DFT results

| Formula | Symmetry | Method | Gap slope with pressure [meV/GPa] | Calculated gap slope with log volume [eV] | Calculated least direct gap slope with log volume [eV] | Log moment slope with log volume | Hydrostatic bulk modulus [GPa] |
|---|---|---|---|---|---|---|---|
| CrThS3 | Pnma | r²SCAN | -35.0 | 2.71 | 2.40 | 0.32 | 77.4 |